Simulation summary

[SevenNet-0 (machine-learned potential)] zincblende SiGe: isotropic shear modulus μ (Hill approximation) = 31.46 GPa, Young's modulus E in the Hill approximation = 83.07 GPa, energy relative to the Pmm2 phase = 6.16 meV/atom